Simulation summary

1. the gas-phase dissociation GeH3(NEtMe) → GeH3 + NEtMe: ωB97M-V//ωB97X-D3(BJ) (remark: not checked against measurements) BDE(0 K) 2.94 eV
2. P at the Mo/β-Si3N4 coincidence phase boundary, (110) plane of Mo against (0001) plane of β-Si3N4, interfacial solute density of one atom per 1.05 nm², 15:2 surface cells in coincidence at 19.5°, Si3N4 side strained by 3.6% and 1.5%: RPBE (remark: not checked against measurements; an idealized interface, with no sites tried inside the Si3N4) energy change on moving the solute from a substitutional site in bulk Mo to the most stable segregation site -1.59 eV
3. reaction Mo((CH3)3CN)2(N(CH3)2)2* → Mo((CH3)3CN)(N(CH3)2)2* + (CH3)3CN* on Mo(110) precovered with 4.6 O per nm², lateral cell area: 1.75 nm²: RPBE//rev-vdW-DF2 ETS relative to the gas-phase reactant 0.70 eV, transition-state destabilization relative to the clean surface, both energies referenced to the gas (positive = less stable) 0.92 eV
4. Ta2N (tantalum heminitride) in P-3m1, randomly distributed substitutional W on Ta sites, mean over directions with stationary atoms, defect-to-lattice-site ratio 12.1:100, or 18% of the tantalum positions: r2SCAN + Kubo-Greenwood on PBEsol geometries (remark: not checked against measurements; a cell changed shape, which a film might not allow) residual resistivity ρ0 32.5 μΩ cm, residual resistivity per unit defect concentration 2.7 μΩ cm per % of sites
5. amorphous 5:1:3 indium-gallium-zinc oxide, Ga atom (bonded to 5 O; 2.55 Å from the defect) at an O vacancy (charge +2; the missing O was bonded to 1 Ga and 2 Zn; nearest metals Zn at 2.4 Å, Ga at 2.5 Å, Zn at 2.7 Å, Zn at 3.0 Å and Zn at 3.4 Å): LAK on r2SCAN geometries (remark: such values missed their lab check; a learned potential made the glass; includes a lasting rearrangement of the glass) ⁷¹Ga C_Q 11.6 MHz
6. near-interface oxygen vacancy in a-Al2O3/a-SiO2, distance to interface 1 = 4.4 Å, in a-Al2O3, Al coordination number 3: r2SCAN (remark: one site in one model; includes a wider rearrangement of the stack; the same calculation in HSE06 missed its lab check) spacing of the (q/q−1) and (q+1/q) charge transition levels, U_eff = ε(q/q−1) − ε(q+1/q), at q = 0 1.85 eV
7. gaseous Hf(NH2)(NMe2), name: amido(dimethylamido)hafnium: B2GP-PLYP-D3(BJ)//ωB97X-D3(BJ) (remark: not checked against measurements) VIE 6.17 eV, AIE 5.98 eV
8. Ru (0001), bare, reaction [C7H5O]* + Hf(NMe2)4 → NMe2* + [C7H5O]Hf(NMe2)3* (Hf(NMe2)4 = tetrakis(dimethylamido)hafnium) at a full inhibitor layer of benzaldehyde (bound by benzaldehyde → C7H5O* + ½ H2; 2.5 per nm²), less one molecule per cell,, cell footprint 1.57 nm², gas pressure set to 10 Pa: transition-state theory on rev-vdW-DF2//r2SCAN+rVV10 (remark: not checked against measurements; from a constrained structure, not a true saddle; the product can fall back, so it assumes a further step that takes 1 s; the true top may be higher; with estimated vibrations) log10 of the net rate per site in s⁻¹ at 150 °C, ignoring competing reactions 0.3, log10 of the net rate per site in s⁻¹ at 250 °C, ignoring competing reactions -3.6, log10 of the net rate per site in s⁻¹ at 350 °C, ignoring competing reactions -6.2